Calculated properties

B3PAsSb [Cm]; MACE-MPA-0 (machine-learned potential) (remark: without LO-TO splitting); highest optical phonon frequency at Γ: 499 1/cm
GaMoO4F [P4/nmm]; SevenNet-l3i5+D3(BJ) (machine-learned potential) (remark: without LO-TO splitting); highest optical phonon frequency at Γ: 929 1/cm